Simulation summary

Experiment gives unstrained AlP (zincblende, F-43m) a band gap of 2.45 eV (298 K, indirect).
Q: What does DFT-HSE06 give for zinc blende AlP in F-43m, no. 216 (-1% biaxial strain parallel to (110))?
A: The calculated band gap is 2.23 eV.

Task: estimate the DFT-r2SCAN result for hexagonal Ni4GePt in P-6m2, no. 187.
Answer: calculated band gap 0.00 eV

Task: estimate the DFT-PBE result for triclinic ordered KLi4Ta0.5Nb0.5O5 in P1, no. 1.
Answer: calculated band gap 4.15 eV

Task: estimate the GFN1-xTB (tight binding) result for a 2D sheet of NbW2S3Se3.
Answer: calculated band gap 0.00 eV